Calculations on V$_{\mathrm{Cu}}$ in Dy$_3$CuGeSe$_7$ in No. 173 (in the growth regime where the defect forms most readily) with r2SCAN with HSE06 band edges (remark: further charges may be stable) yield a formation energy at the VBM for charge state +1 of 1.16 eV, a formation energy at the VBM for charge state 0 of 1.16 eV and a formation energy at the VBM for charge state -1 of 1.39 eV.